| crystal | symmetry | case | theory | result |
|---|---|---|---|---|
| Ag5CuSn2 | Pm | +3% biaxial strain in the (001) plane | GGA-PBE | distance from Ag to its farthest first-shell neighbor 3.165 Å |
| Ag2CuSn | P21/m | +2% biaxial strain in the (001) plane | GGA-PBEsol | distance from Ag to its farthest first-shell neighbor 3.057 Å; ε⊥ (normal to the (001) plane) -2.999 % |